{"formula": "H_i in amorphous SnO2", "case": "averaged over sites, EF = CBM, ½H2 reference", "xc": "HSE06 (relaxed in HSE06)", "remark": "a learned potential made the glass; not checked against measurements", "defect formation energy, q = +1 [eV]": -1.44, "DFE in charge state -1 (hydride only in charge state -1) [eV]": 1.54}